Simulation summary

rev-vdW-DF2 gives the reaction AlH(CH3)2* → Al(CH3)2* + H* on Al-terminated Al3Ta(110) precovered with 7.2 Br per nm² (1.4 nm² cell) (remark: this method missed its lab check on clean surfaces' barriers; the layer has a lower arrangement that the search missed; the barrier may be too high, as the path starts above the reactants' lowest state; the saddle has no imaginary mode on a rigid slab; the surface itself rearranges; counts from the reactant's rearranged layer; the top may be too high, as its layer is in a higher form than the reactant's; may include a further rebuilding of the surface; any barrier to entering the layer is left out) an energy of the transition state relative to the gas-phase reactant of -0.03 eV.